Crystal; Space group; Case; Functional; Remark; Result
In5GaP2As4; Pm, #6; -; MACE-MPA-0 (machine-learned potential); -; B_0 57 GPa
TaCo2Ag; Fm-3m; -; DFT (PBE); doubtful; density of states N(E) averaged over approximately E_F ± 0.2 eV 0.407 states/eV per atom
(110)-oriented GeSiO4 surface; C2221, #20; film 15.2 angstroms in thickness; hybrid DFT (HSE06); -; ionization energy 9.59 eV
(11-20)-oriented InGaAl2P4 surface; P3m1, #156; film 7.8 angstroms in thickness; HSE06@PBE; -; calculated minimum vertical band gap 2.549 eV
GaBAs2; R3m, #160; neutral arsenic on the gallium site, 28-site supercell; DFT (r2SCAN); -; "mean radial displacement of the defect's first coordination shell (positive outward) 0.123 angstrom; max. displacement of host atoms 0.306 angstrom"
NiTeSe; P3m1; (11-20) surface, 9.2 Å film; DFT (PBEsol); -; γ_surf 0.77 J/m²
TiN; -; (110) film, about 9 Å thick, with Ta for the outermost Ti; DFT (PBE); doubtful; net spin moment 0.05 μB/atom
(110)-oriented Li2ClF surface; P4/mmm, #123; film 16.5 angstroms in thickness; AM05; -; ionization energy 7.22 eV